| Formula | Space group | System | Theory | Result | measured |
|---|---|---|---|---|---|
| NaNi3O6 | C2/m | - | r2SCAN+U+rVV10 | mass density 4.36 g/cm3 | - |
| Au2Al3Si5 | Cmm2 | - | r²SCAN | mass density 5.19 g/cm3; energy relative to the most stable decomposition products 447 meV per atom; cohesive energy (E_coh) 3.88 eV atom⁻¹; electronic density of states at the Fermi level N(EF) 0.39 per eV per atom | - |
| AsFeSn | P2₁3, cubic | - | r2SCAN+rVV10 | mass density 6.90 g/cm3; energy relative to the most stable decomposition products 245 meV per atom; cohesive energy (E_coh) 3.66 eV atom⁻¹; electronic density of states at the Fermi level N(EF) 0.43 per eV per atom | - |
| Au2ZrTiO5 | P-1 | - | r2SCAN+U | mass density 8.16 g/cm3; energy relative to the most stable decomposition products 73 meV per atom; electronic density of states at the Fermi level N(EF) 0.08 per eV per atom | - |
| B₄Co₂Ho₃Mn₉ | P6/mmm, hexagonal | - | r²SCAN | mass density 7.95 g/cm3; energy relative to the most stable decomposition products 111 meV per atom; electronic density of states at the Fermi level N(EF) 0.69 per eV per atom | - |
| Mn₂N₃ | P3̄m1, trigonal | - | r²SCAN | mass density 4.33 g/cm3; energy relative to the most stable decomposition products 508 meV per atom; cohesive energy (E_coh) 4.13 eV atom⁻¹; electronic density of states at the Fermi level N(EF) 0.45 per eV per atom | - |
| Li₂O₂Pt | Immm, orthorhombic | - | r²SCAN | mass density 7.66 g/cm3; energy relative to the most stable decomposition products 27 meV per atom; cohesive energy (E_coh) 4.37 eV atom⁻¹ | - |
| chromium nitride (CrN) | P6₃/mmc, hexagonal | - | r²SCAN | mass density 6.20 g/cm3; energy relative to the most stable decomposition products 22 meV per atom; cohesive energy (E_coh) 4.98 eV atom⁻¹ | CrN (NaCl type, Fm-3m): density = 6.1 g/cm³ (X-ray density, X-ray powder diffraction), cohesive energy = 5.14 eV per atom |
| AsLa₅Ni₂ | P2₁/m, monoclinic | without spin polarization | r²SCAN | mass density 6.84 g/cm3; cohesive energy (E_coh) 4.54 eV atom⁻¹; electronic density of states at the Fermi level N(EF) 0.95 per eV per atom | - |
| AgBi₂Te₄ | P1̄, triclinic | - | r2SCAN+rVV10 | mass density 7.73 g/cm3; energy relative to the most stable decomposition products 25 meV per atom; cohesive energy (E_coh) 2.79 eV atom⁻¹ | - |
| Ag₂AlPd | P4mm, tetragonal | - | r²SCAN | mass density 9.17 g/cm3; energy relative to the most stable decomposition products 27 meV per atom; cohesive energy (E_coh) 3.79 eV atom⁻¹; electronic density of states at the Fermi level N(EF) 0.28 per eV per atom | - |
| F₂NNb | Pbca, orthorhombic | - | r2SCAN+rVV10 | mass density 4.96 g/cm3; energy relative to the most stable decomposition products 5 meV per atom; cohesive energy (E_coh) 5.80 eV atom⁻¹ | - |
| Co₄PdZn₅ | P2₁, monoclinic | - | GGA-PBEsol | mass density 9.07 g/cm3; energy relative to the most stable decomposition products 49 meV per atom; electronic density of states at the Fermi level N(EF) 0.60 per eV per atom | - |
| FeNi2Pt2 | P4/m | - | r²SCAN | mass density 14.43 g/cm3; energy relative to the most stable decomposition products 45 meV per atom; cohesive energy (E_coh) 5.27 eV atom⁻¹; electronic density of states at the Fermi level N(EF) 0.93 per eV per atom | - |
| AsBiS₃ | P2₁/c, monoclinic | - | r2SCAN+rVV10 | mass density 5.22 g/cm3; energy relative to the most stable decomposition products 3 meV per atom | - |
| CoZnB | Cmcm | - | r²SCAN | mass density 7.53 g/cm3; energy relative to the most stable decomposition products 42 meV per atom; cohesive energy (E_coh) 4.28 eV atom⁻¹; electronic density of states at the Fermi level N(EF) 0.30 per eV per atom | - |
| InNbSn | Cmce, orthorhombic | - | r²SCAN | mass density 7.85 g/cm3; energy relative to the most stable decomposition products 56 meV per atom; cohesive energy (E_coh) 4.11 eV atom⁻¹; electronic density of states at the Fermi level N(EF) 0.31 per eV per atom | - |
| AgAu₃Cs₄ | Im3̄m, cubic | - | r²SCAN | mass density 6.39 g/cm3; energy relative to the most stable decomposition products 42 meV per atom; cohesive energy (E_coh) 2.22 eV atom⁻¹ | - |
| B2 nitinol | - | - | r²SCAN | mass density 6.63 g/cm3; cohesive energy (E_coh) 5.00 eV atom⁻¹; electronic density of states at the Fermi level N(EF) 1.228 per eV per atom | density = 6.5 g/cm³ (β) |
| C₃Mo₄ | Pmn2₁, orthorhombic | without spin polarization | r²SCAN | mass density 8.85 g/cm3; cohesive energy (E_coh) 6.59 eV atom⁻¹; electronic density of states at the Fermi level N(EF) 0.366 per eV per atom | - |
| molybdenum monoarsenide (MoAs) | P6̄m2, hexagonal | - | r2SCAN+rVV10 | mass density 8.86 g/cm3; cohesive energy (E_coh) 4.83 eV atom⁻¹; electronic density of states at the Fermi level N(EF) 0.409 per eV per atom | - |
| Al₂FeGe | Pmma, orthorhombic | - | r²SCAN | mass density 4.90 g/cm3; energy relative to the most stable decomposition products 84 meV per atom; cohesive energy (E_coh) 4.04 eV atom⁻¹; electronic density of states at the Fermi level N(EF) 0.09 per eV per atom | - |
| Li₅N | Pmmm, orthorhombic | - | r²SCAN | mass density 0.93 g/cm3; energy relative to the most stable decomposition products 11 meV per atom; cohesive energy (E_coh) 2.40 eV atom⁻¹; electronic density of states at the Fermi level N(EF) 0.14 per eV per atom | - |
| GeIr2O5 | Cmcm | - | r²SCAN | mass density 9.12 g/cm3; energy relative to the most stable decomposition products 227 meV per atom; cohesive energy (E_coh) 5.03 eV atom⁻¹; electronic density of states at the Fermi level N(EF) 0.34 per eV per atom | - |